compound  system  theory  remark  log10 of the net rate per site in s⁻¹, ignoring competing reactions (150 °C)  log10 of the net rate per site in s⁻¹, ignoring competing reactions (250 °C)  log10 of the net rate per site in s⁻¹, ignoring competing reactions (350 °C)  log10 of the net rate per site in s⁻¹, ignoring competing reactions (450 °C)
amorphous Si3N4 with 4.3×10¹⁴ cm⁻² NH2 and 4.3×10¹⁴ cm⁻² NH  reaction N-H* + HfCl4 → N-HfCl3* + HCl, in-plane cell area 1.16 nm², pressure of the gas 10 Pa  transition-state theory on optB88-vdW//r2SCAN+rVV10  r2SCAN+rVV10 missed its lab check on sticking probabilities; its edge-sharing tetrahedra may be unusually reactive; one patch of a glass that a learned potential made; the slab has a lower form  2.3  4.0  4.1  4.0